First-principles data

According to PET-OMAD-S+D3(BJ) (machine-learned potential), AsGa3In3NP4 in No. 1 (+0.75% (010) biaxial strain) has a strain energy of 0.956 meV/atom and an average in-plane normal stress (+ tensile, − compressive) of 1.011 GPa. According to MACE-MPA-0 (machine-learned potential), IrO6Ru2 in No. 164 (-1.6% (0001) biaxial strain) has a strain energy of 6.021 meV/atom and an average in-plane normal stress (+ tensile, − compressive) of -6.228 GPa. According to SevenNet-l3i5 (machine-learned potential), ordered Hf0.5Zr0.5Si2C3 in No. 8 (+2% (001) biaxial strain) has a strain energy of 9.953 meV/atom and an average in-plane normal stress (+ tensile, − compressive) of 6.491 GPa. At the MACE-MPA-0 (machine-learned potential) level, AlAs2B4Sb3 in No. 160 (+2.25% [11-20] uniaxial strain) shows a strain energy of 2.655 meV/atom and a uniaxial tensile stress (negative in compression) of 2.091 GPa.